Computed values

[DD-PBE0 on HSE06 geometries] monoclinic ZrO2 (P21/c), Si on Zr's site next to Y on Zr's site, charge 0, spin 1/2, about C1 symmetry, nucleus: Zr with 7 O at 2.05 to 2.31 Å, 2.12 Å from the atom with the most spin (remark: a lower, rearranged state exists; the isotropic part lacks core polarization): axial hyperfine parameter b of ⁹¹Zr (defined by A∥ = a + 2b) = -1.12 MHz